Simulation summary

PBEsol on HSE06 geometries run on wurtzite GaN, defect pair of a Mn dopant on a Ga site and a Ca dopant on a Ga site, charge +1, spin 1, about Cs symmetry, nucleus: Ga with 4 N at 1.91 to 2.02 Å, 3.25 Å from the atom with the most spin, mean of 2 alike finished: ⁶⁹Ga quadrupole coupling constant = 30.2 MHz, Voronoi spin population of the atom = 0.012 electrons